- a-InGaZnO$_{4}$ (cooling rate 270 K/ps), O atom (bonded to 2 In and 1 Ga; 3.75 Å from the defect) at interstitial H (charge +1; as a hydroxyl; nearest metals Zn at 2.4 Å, Zn at 2.5 Å, Zn at 2.6 Å, Ga at 2.6 Å and In at 2.6 Å): HSE06 on r2SCAN geometries (remark: such values missed their lab check; a learned potential made the glass) quadrupole coupling C_Q of ¹⁷O 3.35 MHz